First-principles data

| crystal | space group | method | density of states at the Fermi energy [per eV per atom] |
|---|---|---|---|
| Zn | P63/mmc | DFT-r2SCAN | 0.19 |
| monoclinic Mo3Ti2Si4 | P21/c, No. 14 | DFT-r2SCAN | 0.66 |